| Formula | Case | Functional | Remark | Surface-normal component of the infrared intensity per cell [km/mol] |
|---|---|---|---|---|
| amorphous SiO2 with 4.1 OH per nm² | band of the bend of OH bonded to Hf and Si (the higher in wavenumber of 2 such; one mode per cell) at the reacting site before the step (O)2HfCl2* + H2O → (O)2HfCl(OH)* + HCl (earlier: HfCl4 binds at O-H and loses Cl as HCl, then the grafted group loses Cl as HCl to another O-H), 1.5 nm² cell | rev-vdW-DF2 | not checked against measurements; one small patch, and a learned potential made the glass | 46 |